Q: What does r²SCAN with HSE06 band edges give for S on F's site in BaPbF6 [R-3] (remark: further charges may be stable)?
A: The transition level above valence band (0/-1) is 4.11 eV and the transition level below conduction band (0/-1) is 1.25 eV.

Task: estimate the r²SCAN+rVV10 with HSE06 band edges result for the H_i defect in rock-salt PbTe [Fm-3m, cubic].
Answer: transition level above valence band (+1/-1) 0.74 eV and transition level below conduction band (+1/-1) 0.41 eV

Q: What does r²SCAN with HSE06 band edges give for B on C's site in Al4SiC4 [P63mc] (site 2b at 1/3 2/3 0.21) (remark: further charges may be stable)?
A: The transition level above valence band (0/-1) is 0.37 eV and the transition level below conduction band (0/-1) is 1.57 eV.

Q: What does HSE06 give for the H_i defect in Sc2In4O9 [P-3c1, trigonal]?
A: The transition level above valence band (+1/0) is 3.99 eV and the transition level below conduction band (+1/0) is 0.02 eV.

Q: What does r²SCAN give for the Al_Hf–Mg_Hf pair in HfO2 [Pca21, orthorhombic] (remark: the host may rearrange around Al_Hf–Mg_Hf(0); the host may rearrange around Al_Hf–Mg_Hf(-1))?
A: The transition level above valence band (0/-1) is 0.42 eV.

Task: estimate the HSE06 result for the Se_Zn defect in ZnBe2Se3 [Cc, monoclinic].
Answer: transition level above valence band (-1/-2) 2.09 eV and transition level below conduction band (-1/-2) 1.45 eV

Task: estimate the DD-RSH-CAM result for the Be_i defect in CdBeS2 [Pna21, orthorhombic].
Answer: transition level above valence band (+2/+1) 2.74 eV, transition level below conduction band (+2/+1) 1.41 eV, transition level above valence band (+1/0) 3.26 eV, transition level below conduction band (+1/0) 0.89 eV, transition level above valence band (0/-1) 3.68 eV and transition level below conduction band (0/-1) 0.47 eV

Task: estimate the DD-RSH-CAM result for Te on Zn's site in Zn2TeS [Cm] (site 2a at 0.23 0 0.75).
Answer: transition level above valence band (+2/+1) 0.31 eV, transition level below conduction band (+2/+1) 2.23 eV, transition level above valence band (+1/0) 0.95 eV, transition level below conduction band (+1/0) 1.59 eV, transition level above valence band (0/-1) 1.63 eV and transition level below conduction band (0/-1) 0.91 eV

Q: What does r²SCAN with HSE06 band edges give for the S_N defect in MgB9N [R-3m, rhombohedral]?
A: The transition level above valence band (+1/0) is 2.34 eV and the transition level below conduction band (+1/0) is 0.03 eV.

Task: estimate the HSE06 result for the Nb_Zr defect in ZrSi2O6 [C2/c, monoclinic].
Answer: transition level above valence band (+1/0) 3.80 eV, transition level below conduction band (+1/0) 2.98 eV, transition level above valence band (0/-1) 5.44 eV, transition level below conduction band (0/-1) 1.34 eV, transition level above valence band (-1/-2) 6.43 eV and transition level below conduction band (-1/-2) 0.36 eV

Q: What does HSE06 give for the Vac_Br defect in PrOBr [P4/nmm, tetragonal] (remark: 4f levels left out)?
A: The transition level above valence band (+1/0) is 4.29 eV, the transition level below conduction band (+1/0) is 1.23 eV, the transition level above valence band (0/-1) is 4.88 eV and the transition level below conduction band (0/-1) is 0.64 eV.

Task: estimate the HSE06 result for F on O's site next to interstitial H in alpha-Al2O3 [R-3c] (remark: a lower state of F_O–H_i(+3) may be missing).
Answer: transition level above valence band (+3/+2) 0.12 eV and transition level below conduction band (+3/+2) 7.99 eV

Q: What does r²SCAN with HSE06 band edges give for the Ca_Al defect in β-Ca3Al2N4 (remark: further charges may be stable)?
A: The transition level above valence band (0/-1) is 1.14 eV and the transition level below conduction band (0/-1) is 2.60 eV.

Q: What does HSE06 give for the Ge_P defect in MgP2 [P43212, tetragonal] (Wyckoff 8b, (x, y, z) = (0.2, 0.72, 0.44))?
A: The transition level above valence band (+1/0) is 0.40 eV, the transition level below conduction band (+1/0) is 1.76 eV, the transition level above valence band (0/-1) is 1.15 eV and the transition level below conduction band (0/-1) is 1.00 eV.

Q: What does r²SCAN with HSE06 band edges give for the Si_Ga defect in MgGa2GeN4 [I-42m, tetragonal]?
A: The transition level above valence band (+1/0) is 3.39 eV and the transition level below conduction band (+1/0) is 0.03 eV.

Q: What does HSE06 give for the Mg_Al defect in beta-AlF3 (Wyckoff position 4a (0, 0, 0)) (remark: further charges may be stable)?
A: The transition level above valence band (0/-1) is 1.04 eV and the transition level below conduction band (0/-1) is 9.22 eV.

Q: What does r²SCAN with HSE06 band edges give for the Cl_S defect in tetragonal PdS?
A: The transition level above valence band (+1/0) is 0.83 eV and the transition level below conduction band (+1/0) is 0.02 eV.

Q: What does r²SCAN with HSE06 band edges give for B vacancy in CaGe(BO3)2 [R-3]?
A: The transition level above valence band (-2/-3) is 4.03 eV and the transition level below conduction band (-2/-3) is 2.67 eV.

Q: What does HSE06 give for the P_C defect in Sc4C3 [I-43d, cubic] (remark: further charges may be stable)?
A: The transition level above valence band (+1/0) is 1.01 eV and the transition level below conduction band (+1/0) is 0.00 eV.

Task: estimate the HSE06 result for the La_Ca defect in CaSc2O4 [Fd-3m, cubic] (remark: further charges may be stable).
Answer: transition level above valence band (+1/0) 5.52 eV and transition level below conduction band (+1/0) 0.05 eV

Task: estimate the HSE06 result for the Vac_B defect in BPS4 [I222, orthorhombic].
Answer: transition level above valence band (+1/0) 0.75 eV, transition level below conduction band (+1/0) 2.34 eV, transition level above valence band (0/-1) 0.91 eV and transition level below conduction band (0/-1) 2.18 eV

Q: What does r²SCAN with HSE06 band edges give for S vacancy in BiIrS [P213] (remark: further charges may be stable)?
A: The transition level above valence band (0/-1) is 1.18 eV and the transition level below conduction band (0/-1) is 0.22 eV.

Task: estimate the r²SCAN with HSE06 band edges result for the Cl_O defect in Bi2S6O21 [P-1, triclinic] (atomic position 2i: 0.23, 0.7, 0.03).
Answer: transition level above valence band (+1/-1) 3.13 eV and transition level below conduction band (+1/-1) 2.83 eV

Task: estimate the r²SCAN with HSE06 band edges result for Ag on In's site in Ag2InGaO4 [P-3m1].
Answer: transition level above valence band (+2/+1) 0.33 eV, transition level below conduction band (+2/+1) 1.42 eV, transition level above valence band (+1/0) 0.64 eV, transition level below conduction band (+1/0) 1.11 eV, transition level above valence band (0/-1) 1.53 eV and transition level below conduction band (0/-1) 0.22 eV

Q: What does r²SCAN with HSE06 band edges give for the C_O defect in 2H-YCuO2 [P63/mmc, hexagonal] (remark: further charges may be stable)?
A: The transition level above valence band (0/-1) is 2.20 eV, the transition level below conduction band (0/-1) is 1.74 eV, the transition level above valence band (-1/-2) is 2.94 eV and the transition level below conduction band (-1/-2) is 1.00 eV.

Q: What does HSE06 give for the Vac_Mg defect in CaFe2O4-type MgAl2O4 (remark: further charges may be stable)?
A: The transition level above valence band (+2/0) is 0.85 eV, the transition level below conduction band (+2/0) is 6.28 eV, the transition level above valence band (0/-2) is 1.32 eV and the transition level below conduction band (0/-2) is 5.81 eV.

Task: estimate the r²SCAN result for the Mo_In–H_i pair in bixbyite In2O3.
Answer: transition level above valence band (+4/+3) 0.78 eV and transition level above valence band (+3/+2) 1.39 eV

Task: estimate the HSE06 result for Si on Ga's site in CuAu-ordered Ga2AsP [P-4m2].
Answer: transition level above valence band (+1/0) 1.86 eV and transition level below conduction band (+1/0) 0.03 eV

Task: estimate the HSE06 result for the Er_Cd defect in stannite Ag2CdGeSe4 (remark: 4f levels left out).
Answer: transition level above valence band (+1/0) 0.86 eV and transition level below conduction band (+1/0) 0.01 eV

Task: estimate the HSE06 result for the P_Si defect in ordered TiPtSn0.5Si0.5 [Pm, monoclinic] (Wyckoff 1b, (x, y, z) = (0.12, 0.5, 0.88)) (remark: further charges may be stable).
Answer: transition level above valence band (+1/0) 1.15 eV and transition level below conduction band (+1/0) 0.29 eV

Task: estimate the r²SCAN with HSE06 band edges result for the Nb_Si defect in ordered CdSiAs0.5P1.5 [C2, monoclinic].
Answer: transition level above valence band (+1/0) 0.77 eV, transition level below conduction band (+1/0) 1.14 eV, transition level above valence band (0/-1) 1.56 eV and transition level below conduction band (0/-1) 0.35 eV

Q: What does DD-RSH-CAM give for the O_N defect in MgCN2 [R-3m, rhombohedral] (remark: further charges may be stable)?
A: The transition level above valence band (+1/-1) is 4.10 eV, the transition level below conduction band (+1/-1) is 2.63 eV, the transition level above valence band (-1/-2) is 5.57 eV, the transition level below conduction band (-1/-2) is 1.17 eV, the transition level above valence band (-2/-3) is 5.99 eV and the transition level below conduction band (-2/-3) is 0.75 eV.